Relaxed structures from a DFT study of PF3 adsorbed on Ni-terminated δ-Ni2Si(100) (axes b < a < c) precovered with 15.3 Si per nm²

They can include metastable forms and reference structures, such as a clean host or a free molecule. Learned potentials proposed many of the starting structures, and made any amorphous part.

A slab (F3Ni48PSi40), relaxed in rev-vdW-DF2 with the first 32 atoms held:
92
Lattice="10.2355 0 0 -0.551 10.2207 0 0 0 25" pbc="T T F"
Ni 0.311 1.679 6
Ni 7.85 4.234 6
Ni 5.154 6.789 6
Ni 2.457 9.344 6
Ni 4.737 0.949 6.646
Ni 2.041 3.504 6.646
Ni 9.58 6.059 6.646
Ni 6.883 8.614 6.646
Si 9.008 0.055 6.872
Si 6.311 2.61 6.872
Si 3.615 5.165 6.872
Si 0.918 7.72 6.872
Si 2.542 1.332 7.232
Si -0.155 3.887 7.232
Si 7.384 6.443 7.232
Si 4.687 8.998 7.232
Ni 8.507 2.226 7.459
Ni 5.81 4.782 7.459
Ni 3.114 7.337 7.459
Ni 0.417 9.892 7.459
Ni 6.777 0.401 8.104
Ni 4.081 2.956 8.104
Ni 1.384 5.511 8.104
Ni 8.923 8.067 8.104
Ni 0.762 2.154 8.508
Ni 8.3 4.709 8.508
Ni 5.604 7.264 8.508
Ni 2.907 9.819 8.508
Ni 9.268 0.329 9.154
Ni 6.571 2.884 9.154
Ni 3.874 5.439 9.154
Ni 1.178 7.994 9.154
Si 5.003 1.228 9.314
Si 2.301 3.786 9.284
Si 9.851 6.345 9.333
Si 7.151 8.89 9.286
Si 8.781 2.483 9.725
Si 6.051 5.068 9.726
Si 3.362 7.626 9.699
Si 0.692 10.156 9.699
Ni 2.799 1.602 9.9
Ni 0.112 4.172 9.898
Ni 7.653 6.723 9.898
Ni 4.943 9.269 9.9
Ni 7.255 0.858 10.616
Ni 4.511 3.457 10.616
Ni 1.874 6.073 10.691
Ni 9.456 8.584 10.688
Ni 7.809 4.19 10.989
Ni 0.244 1.519 11.135
Ni 4.996 6.714 11.136
Ni 2.292 9.172 11.229
Ni 1.985 3.479 11.536
Ni 6.861 8.557 11.538
Ni 4.662 0.869 11.588
Ni 9.505 5.98 11.592
Si 6.212 2.504 11.904
Si 2.453 1.295 12.12
Si 10.007 3.786 12.116
Si 3.528 5.082 12.071
Si 7.286 6.364 12.117
Si 4.654 8.907 12.12
Si 8.379 10.185 12.068
Si 0.798 7.595 12.159
Ni 8.401 2.254 12.481
Ni 5.843 4.677 12.478
Ni 3.163 7.287 12.87
Ni 0.363 9.94 12.866
Ni 6.719 0.266 13.093
Ni 3.947 2.889 13.095
Ni 1.226 5.351 13.096
Ni 8.775 7.901 13.097
Si 2.479 9.37 13.675
Si 0.059 1.607 13.849
Si 5.094 6.529 13.849
Si 1.81 3.288 14.133
Si 6.678 8.367 14.128
Si 4.653 0.859 14.16
Si 7.52 3.887 14.155
Si 9.217 5.678 14.171
Si 1.849 6.983 14.698
Si 0.127 8.611 14.699
Si 8.085 1.635 14.761
Si 5.236 4.322 14.759
Si 6.499 0.017 15.511
Si 3.711 2.647 15.523
Si 0.892 5.012 15.573
Si 8.446 7.55 15.573
F 4.637 7.22 17.445
P 3.499 8.334 17.381
F 2.422 7.592 18.29
F 4.07 9.302 18.506

A slab (F3Ni48PSi40), relaxed in rev-vdW-DF2 with the first 32 atoms held:
92
Lattice="10.2355 0 0 -0.551 10.2207 0 0 0 25" pbc="T T F"
Ni 0.311 1.679 6
Ni 7.85 4.234 6
Ni 5.154 6.789 6
Ni 2.457 9.344 6
Ni 4.737 0.949 6.646
Ni 2.041 3.504 6.646
Ni 9.58 6.059 6.646
Ni 6.883 8.614 6.646
Si 9.008 0.055 6.872
Si 6.311 2.61 6.872
Si 3.615 5.165 6.872
Si 0.918 7.72 6.872
Si 2.542 1.332 7.232
Si -0.155 3.887 7.232
Si 7.384 6.443 7.232
Si 4.687 8.998 7.232
Ni 8.507 2.226 7.459
Ni 5.81 4.782 7.459
Ni 3.114 7.337 7.459
Ni 0.417 9.892 7.459
Ni 6.777 0.401 8.104
Ni 4.081 2.956 8.104
Ni 1.384 5.511 8.104
Ni 8.923 8.067 8.104
Ni 0.762 2.154 8.508
Ni 8.3 4.709 8.508
Ni 5.604 7.264 8.508
Ni 2.907 9.819 8.508
Ni 9.268 0.329 9.154
Ni 6.571 2.884 9.154
Ni 3.874 5.439 9.154
Ni 1.178 7.994 9.154
Si 5.002 1.228 9.313
Si 2.301 3.786 9.285
Si 9.852 6.346 9.336
Si 7.151 8.889 9.284
Si 8.779 2.483 9.726
Si 6.051 5.07 9.726
Si 3.362 7.626 9.699
Si 0.693 10.154 9.7
Ni 2.799 1.602 9.9
Ni 0.112 4.172 9.898
Ni 7.655 6.723 9.898
Ni 4.942 9.268 9.901
Ni 7.252 0.858 10.614
Ni 4.512 3.459 10.615
Ni 1.873 6.075 10.691
Ni 9.46 8.582 10.691
Ni 7.809 4.192 10.989
Ni 0.245 1.521 11.126
Ni 4.995 6.715 11.138
Ni 2.293 9.168 11.235
Ni 1.987 3.475 11.536
Ni 6.86 8.558 11.534
Ni 4.662 0.869 11.586
Ni 9.506 5.978 11.599
Si 6.211 2.505 11.904
Si 2.454 1.292 12.12
Si 10.011 3.781 12.117
Si 3.528 5.082 12.071
Si 7.286 6.367 12.116
Si 4.654 8.907 12.122
Si 8.379 10.186 12.062
Si 0.798 7.593 12.169
Ni 8.4 2.253 12.474
Ni 5.843 4.68 12.481
Ni 3.163 7.289 12.875
Ni 0.362 9.94 12.863
Ni 6.717 0.262 13.094
Ni 3.953 2.889 13.093
Ni 1.235 5.347 13.092
Ni 8.771 7.904 13.097
Si 2.473 9.37 13.689
Si 0.057 1.606 13.842
Si 5.096 6.534 13.852
Si 1.811 3.283 14.128
Si 6.681 8.372 14.136
Si 4.654 0.857 14.162
Si 7.522 3.886 14.151
Si 9.221 5.673 14.165
Si 1.838 6.973 14.698
Si 0.136 8.618 14.703
Si 8.077 1.628 14.751
Si 5.241 4.327 14.759
Si 6.491 0.015 15.525
Si 3.716 2.652 15.515
Si 0.889 5 15.571
Si 8.456 7.543 15.568
P 0.963 0.746 17.133
F 9.896 0.16 17.84
F 1.494 10.114 17.933
F 1.059 2.084 17.992

A slab (F3Ni48PSi40), relaxed in rev-vdW-DF2 with the first 32 atoms held:
92
Lattice="10.2355 0 0 -0.551 10.2207 0 0 0 25" pbc="T T F"
Ni 0.311 1.679 6
Ni 7.85 4.234 6
Ni 5.154 6.789 6
Ni 2.457 9.344 6
Ni 4.737 0.949 6.646
Ni 2.041 3.504 6.646
Ni 9.58 6.059 6.646
Ni 6.883 8.614 6.646
Si 9.008 0.055 6.872
Si 6.311 2.61 6.872
Si 3.615 5.165 6.872
Si 0.918 7.72 6.872
Si 2.542 1.332 7.232
Si -0.155 3.887 7.232
Si 7.384 6.443 7.232
Si 4.687 8.998 7.232
Ni 8.507 2.226 7.459
Ni 5.81 4.782 7.459
Ni 3.114 7.337 7.459
Ni 0.417 9.892 7.459
Ni 6.777 0.401 8.104
Ni 4.081 2.956 8.104
Ni 1.384 5.511 8.104
Ni 8.923 8.067 8.104
Ni 0.762 2.154 8.508
Ni 8.3 4.709 8.508
Ni 5.604 7.264 8.508
Ni 2.907 9.819 8.508
Ni 9.268 0.329 9.154
Ni 6.571 2.884 9.154
Ni 3.874 5.439 9.154
Ni 1.178 7.994 9.154
Si 5.003 1.228 9.313
Si 2.301 3.786 9.284
Si 9.851 6.345 9.333
Si 7.151 8.89 9.286
Si 8.781 2.483 9.726
Si 6.051 5.068 9.726
Si 3.362 7.626 9.699
Si 0.692 10.156 9.699
Ni 2.799 1.602 9.9
Ni 0.112 4.172 9.898
Ni 7.653 6.723 9.898
Ni 4.943 9.269 9.9
Ni 7.255 0.858 10.616
Ni 4.511 3.457 10.616
Ni 1.874 6.073 10.691
Ni 9.456 8.584 10.688
Ni 7.809 4.19 10.989
Ni 0.244 1.519 11.135
Ni 4.996 6.713 11.136
Ni 2.292 9.171 11.229
Ni 1.985 3.479 11.536
Ni 6.861 8.556 11.538
Ni 4.662 0.869 11.588
Ni 9.505 5.98 11.592
Si 6.211 2.504 11.904
Si 2.453 1.295 12.12
Si 10.007 3.785 12.116
Si 3.528 5.082 12.071
Si 7.286 6.364 12.117
Si 4.654 8.907 12.12
Si 8.379 10.185 12.068
Si 0.798 7.595 12.159
Ni 8.401 2.254 12.481
Ni 5.843 4.676 12.479
Ni 3.163 7.287 12.87
Ni 0.363 9.94 12.866
Ni 6.719 0.266 13.093
Ni 3.947 2.889 13.095
Ni 1.226 5.351 13.097
Ni 8.775 7.9 13.097
Si 2.479 9.37 13.675
Si 0.059 1.607 13.849
Si 5.094 6.528 13.849
Si 1.81 3.287 14.133
Si 6.679 8.367 14.128
Si 4.653 0.859 14.16
Si 7.52 3.887 14.156
Si 9.217 5.678 14.171
Si 1.849 6.983 14.698
Si 0.127 8.611 14.7
Si 8.085 1.635 14.761
Si 5.236 4.322 14.759
Si 6.5 0.017 15.511
Si 3.71 2.646 15.523
Si 0.893 5.012 15.573
Si 8.446 7.55 15.573
F 4.656 7.208 17.448
P 3.514 8.318 17.383
F 2.439 7.574 18.293
F 4.082 9.29 18.506

A slab (F3Ni48PSi40), relaxed in rev-vdW-DF2 with the first 32 atoms held:
92
Lattice="10.2355 0 0 -0.551 10.2207 0 0 0 25" pbc="T T F"
Ni 0.311 1.679 6
Ni 7.85 4.234 6
Ni 5.154 6.789 6
Ni 2.457 9.344 6
Ni 4.737 0.949 6.646
Ni 2.041 3.504 6.646
Ni 9.58 6.059 6.646
Ni 6.883 8.614 6.646
Si 9.008 0.055 6.872
Si 6.311 2.61 6.872
Si 3.615 5.165 6.872
Si 0.918 7.72 6.872
Si 2.542 1.332 7.232
Si -0.155 3.887 7.232
Si 7.384 6.443 7.232
Si 4.687 8.998 7.232
Ni 8.507 2.226 7.459
Ni 5.81 4.782 7.459
Ni 3.114 7.337 7.459
Ni 0.417 9.892 7.459
Ni 6.777 0.401 8.104
Ni 4.081 2.956 8.104
Ni 1.384 5.511 8.104
Ni 8.923 8.067 8.104
Ni 0.762 2.154 8.508
Ni 8.3 4.709 8.508
Ni 5.604 7.264 8.508
Ni 2.907 9.819 8.508
Ni 9.268 0.329 9.154
Ni 6.571 2.884 9.154
Ni 3.874 5.439 9.154
Ni 1.178 7.994 9.154
Si 5.002 1.228 9.313
Si 2.301 3.786 9.285
Si 9.852 6.346 9.336
Si 7.151 8.889 9.283
Si 8.779 2.483 9.726
Si 6.051 5.07 9.726
Si 3.362 7.626 9.699
Si 0.693 10.154 9.7
Ni 2.799 1.602 9.9
Ni 0.112 4.172 9.898
Ni 7.655 6.723 9.898
Ni 4.942 9.268 9.901
Ni 7.252 0.858 10.614
Ni 4.512 3.459 10.615
Ni 1.873 6.075 10.691
Ni 9.46 8.582 10.691
Ni 7.809 4.192 10.989
Ni 0.245 1.521 11.126
Ni 4.995 6.715 11.138
Ni 2.293 9.168 11.235
Ni 1.987 3.475 11.536
Ni 6.86 8.558 11.534
Ni 4.662 0.869 11.586
Ni 9.506 5.978 11.599
Si 6.211 2.505 11.904
Si 2.454 1.292 12.12
Si 10.011 3.781 12.117
Si 3.528 5.082 12.071
Si 7.286 6.366 12.116
Si 4.654 8.907 12.122
Si 8.379 10.186 12.062
Si 0.799 7.592 12.169
Ni 8.4 2.253 12.474
Ni 5.843 4.68 12.481
Ni 3.163 7.289 12.875
Ni 0.362 9.939 12.863
Ni 6.717 0.262 13.094
Ni 3.953 2.889 13.093
Ni 1.235 5.347 13.092
Ni 8.771 7.904 13.097
Si 2.473 9.37 13.689
Si 0.057 1.606 13.842
Si 5.096 6.534 13.852
Si 1.811 3.283 14.128
Si 6.681 8.372 14.136
Si 4.654 0.857 14.162
Si 7.522 3.886 14.152
Si 9.221 5.673 14.165
Si 1.838 6.973 14.698
Si 0.136 8.618 14.703
Si 8.077 1.628 14.751
Si 5.241 4.327 14.759
Si 6.492 0.015 15.525
Si 3.717 2.652 15.515
Si 0.889 5 15.571
Si 8.456 7.543 15.568
P 0.971 0.74 17.13
F 9.909 0.15 17.842
F 1.509 10.109 17.922
F 1.069 2.076 17.992

A slab (F3Ni48PSi40), relaxed in rev-vdW-DF2 with the first 32 atoms held:
92
Lattice="10.2355 0 0 -0.551 10.2207 0 0 0 25" pbc="T T F"
Ni 0.311 1.679 6
Ni 7.85 4.234 6
Ni 5.154 6.789 6
Ni 2.457 9.344 6
Ni 4.737 0.949 6.646
Ni 2.041 3.504 6.646
Ni 9.58 6.059 6.646
Ni 6.883 8.614 6.646
Si 9.008 0.055 6.872
Si 6.311 2.61 6.872
Si 3.615 5.165 6.872
Si 0.918 7.72 6.872
Si 2.542 1.332 7.232
Si -0.155 3.887 7.232
Si 7.384 6.443 7.232
Si 4.687 8.998 7.232
Ni 8.507 2.226 7.459
Ni 5.81 4.782 7.459
Ni 3.114 7.337 7.459
Ni 0.417 9.892 7.459
Ni 6.777 0.401 8.104
Ni 4.081 2.956 8.104
Ni 1.384 5.511 8.104
Ni 8.923 8.067 8.104
Ni 0.762 2.154 8.508
Ni 8.3 4.709 8.508
Ni 5.604 7.264 8.508
Ni 2.907 9.819 8.508
Ni 9.268 0.329 9.154
Ni 6.571 2.884 9.154
Ni 3.874 5.439 9.154
Ni 1.178 7.994 9.154
Si 5.002 1.228 9.313
Si 2.301 3.786 9.285
Si 9.852 6.346 9.336
Si 7.151 8.889 9.283
Si 8.779 2.483 9.726
Si 6.051 5.07 9.726
Si 3.362 7.626 9.699
Si 0.693 10.154 9.7
Ni 2.799 1.602 9.9
Ni 0.112 4.172 9.898
Ni 7.655 6.723 9.898
Ni 4.942 9.268 9.901
Ni 7.252 0.858 10.614
Ni 4.512 3.459 10.615
Ni 1.873 6.075 10.691
Ni 9.46 8.582 10.691
Ni 7.809 4.192 10.989
Ni 0.245 1.521 11.126
Ni 4.995 6.715 11.138
Ni 2.293 9.167 11.235
Ni 1.988 3.475 11.536
Ni 6.86 8.558 11.534
Ni 4.662 0.869 11.586
Ni 9.506 5.978 11.599
Si 6.211 2.505 11.904
Si 2.454 1.292 12.12
Si 10.011 3.781 12.117
Si 3.528 5.082 12.071
Si 7.286 6.367 12.116
Si 4.654 8.907 12.122
Si 8.379 10.186 12.062
Si 0.799 7.592 12.169
Ni 8.4 2.253 12.474
Ni 5.843 4.68 12.481
Ni 3.163 7.289 12.875
Ni 0.362 9.939 12.863
Ni 6.718 0.262 13.094
Ni 3.954 2.889 13.093
Ni 1.235 5.347 13.092
Ni 8.771 7.904 13.097
Si 2.473 9.37 13.689
Si 0.057 1.606 13.842
Si 5.096 6.534 13.852
Si 1.811 3.283 14.128
Si 6.681 8.372 14.136
Si 4.654 0.857 14.162
Si 7.523 3.886 14.151
Si 9.221 5.673 14.165
Si 1.838 6.973 14.699
Si 0.136 8.618 14.703
Si 8.077 1.628 14.751
Si 5.242 4.327 14.759
Si 6.492 0.015 15.525
Si 3.717 2.652 15.515
Si 0.889 5 15.571
Si 8.456 7.543 15.568
P 0.975 0.739 17.131
F 9.913 0.151 17.845
F 1.512 10.102 17.919
F 1.08 2.072 17.996
